| Crystal | Symmetry | System | Theory | Remark | Result |
|---|---|---|---|---|---|
| PdPtSn | P31m | neutral Sn vacancy (next to 3 Pd and 6 Pt), 27-atom cell, from the pure elements | HSE | doubtful: it includes the strain energy of another functional's geometry | defect formation energy 3.24 eV |
| Ga7As2Sb5 | I-4m2 | neutral Sb vacancy (site 2 of 3), 28-atom cell, from the pure elements | PET-OMat-S (machine-learned potential) | - | defect formation energy 2.54 eV |
| CaSn2S5 | #2 | (010) face, 12.8 Å slab | vdW-DF | doubtful: it includes the strain energy of another functional's geometry | specific surface energy 0.48 J m-2 |
| NaSO2Br | P21/m | (010) surface, 8.2 Å film | GGA-PBEsol | - | avg. NN distance rNN 1.896 Å; film thickness t from the outermost nuclear positions 7.977 Å; minimum interatomic distance 1.470 Å |